compound & symmetry & theory & mean on-site interatomic force constant (IFC) for Ba [N/m] & mean on-site interatomic force constant (IFC) for Sr [N/m] & mean on-site interatomic force constant (IFC) for B [N/m] & mean on-site interatomic force constant (IFC) for S [N/m] \\
\hline
Ba2SrB2S6 & C2/m & r2SCAN+rVV10 & 53 & 99 & 291 & 151 \\